Computed values

| formula | space group | case | method | result | experimental value |
|---|---|---|---|---|---|
| tetragonal TlCuSe | P4/nmm | - | r2SCAN+rVV10 | density 8.61 g/cm³; energy above competing phases 26 meV/atom; cohesive energy 3.35 eV/atom | - |
| orthorhombic KNaMgTe2 | Ima2 | - | PBE | density 3.20 g/cm³; cohesive energy 2.62 eV/atom | - |
| rhombohedral Mg2HfTiO6 | R3 | - | r2SCAN | density 5.71 g/cm³; energy above competing phases 35 meV/atom; cohesive energy 6.48 eV/atom | - |
| YPtAs-type BaPtAs | P6_3/mmc | - | r2SCAN | density 8.66 g/cm³; energy above competing phases 23 meV/atom; cohesive energy 4.66 eV/atom; states at Fermi level 0.56 per eV per atom | - |
| CoMnF6 | C2/c | - | r2SCAN+U | density 2.79 g/cm³; energy above competing phases 62 meV/atom | - |
| monoclinic TiCl3 | C2/c | - | r2SCAN+U+rVV10 | density 2.66 g/cm³; energy above competing phases -108 meV/atom | TiCl3 (hexagonal): density 2.64 g/cm³ (298 K) |
| tetragonal ThZrC2 | I4_1/amd | spin polarisation off | r2SCAN | density 8.94 g/cm³; cohesive energy 7.26 eV/atom; states at Fermi level 0.20 per eV per atom | - |
| PbThF6 | Pmma | - | r2SCAN+rVV10 | density 8.03 g/cm³; energy above competing phases 23 meV/atom; cohesive energy 5.63 eV/atom | - |